As measured, undoped CuGaSe2 (chalcopyrite, I-42d) has a band gap of 1.67 eV. r²SCAN predicts that the Fe_Ga defect in chalcopyrite CuGaSe2 in I-42d (1 out of 8) has a calculated widest gap in the density of states around EF of 0.223 eV and a calculated E_gap (HOMO-LUMO) of 0.223 eV.